Computed values

At the hybrid DFT (HSE06) level, Tl2Se3 [C2/c] shows a calculated least direct gap of 1.36 eV and a calculated band gap with spin-orbit coupling of 1.01 eV.
According to hybrid DFT (HSE06), hexagonal LuYO3 [#185] has a calculated least direct gap of 4.77 eV and a calculated band gap with spin-orbit coupling of 4.76 eV.
At the hybrid DFT (HSE06) level, delafossite CuAlO2 [#166] shows a calculated least direct gap of 3.99 eV, a density of 5.11 g/cm³ and an energy above competing phases of -35 meV/atom. As measured, it has a density of 5.06 g/cm³ (delafossite).
According to hybrid DFT (HSE06), calcite-type InBO3 [R-3c] has a calculated least direct gap of 5.28 eV.
At the hybrid DFT (HSE06) level, LiHoW2O8 [P2/c] (remark: 4f levels left out) shows a calculated least direct gap of 5.21 eV and a calculated band gap with spin-orbit coupling of 5.04 eV.
According to hybrid DFT (HSE06), ReTe2 [P-1] has a calculated least direct gap of 1.26 eV and a calculated band gap with spin-orbit coupling of 0.82 eV.
According to hybrid DFT (HSE06), SiP2O7 [P63/m] has a calculated least direct gap of 8.19 eV, a density of 2.87 g/cm³ and an energy above competing phases of -35 meV/atom. Measurements on SiP2O7 (AIII, monoclinic, P21/c) find a density of 3.046 g/cm³ (single crystal, X-ray density, X-ray diffraction).
At the hybrid DFT (HSE06) level, BaCaTi2O6 [Amm2] shows a calculated least direct gap of 4.05 eV and a calculated band gap with spin-orbit coupling of 3.69 eV.